DFT results

The complex formed by boron at the silicon position and magnesium at the silicon position in 4H-SiC (4H polytype, charge -2, spin 1/2, on the quasi-cubic site of Si and the quasi-cubic site of Si, about C1 symmetry, nucleus: Si with 4 C at 1.87 to 1.90 Å, 1.87 Å from the atom with the most spin) was studied in PBEsol on HSE06 geometries (remark: the isotropic part lacks core polarization), where its isotropic ²⁹Si hyperfine coupling a equals 22.3 MHz and its axial ²⁹Si hyperfine coupling b (A∥ = a + 2b) equals 0.26 MHz.

The complex formed by substitutional platinum and substitutional tin in c-Si (charge -1, spin 1/2, about C1 symmetry, nucleus: Si with 4 Si at 2.36 to 2.37 Å, 3.83 Å from the atom with the most spin, mean of 2 alike) was studied in PBEsol on HSE06 geometries (remark: not a gapped ground state in this method; sensitive to the k-mesh; rough, as it's sensitive to the k-mesh; the isotropic part lacks core polarization), where its isotropic ²⁹Si hyperfine coupling a equals -18.3 MHz and its axial ²⁹Si hyperfine coupling b (A∥ = a + 2b) equals -1.37 MHz.